formula & space group & system & method & interstitial's formation energy in mid-gap, from its element [eV] \\
\hline
Sn3S4 & C2/m, monoclinic & interstitial cobalt atom & the study of a defect (r2SCAN+rVV10, against HSE06's band edges) & -0.28 \\
TiS2 & R-3m & interstitial Mg & the study of a defect (r2SCAN+rVV10, against HSE06's band edges) & -3.27 \\
SnPbTe2 & R-3m, rhombohedral & interstitial manganese atom & the study of a defect (r2SCAN+rVV10, against HSE06's band edges) & 0.44 \\
moganite (SiO2) & - & interstitial selenium atom & the study of a defect (r2SCAN, against HSE06's band edges) & 4.49 \\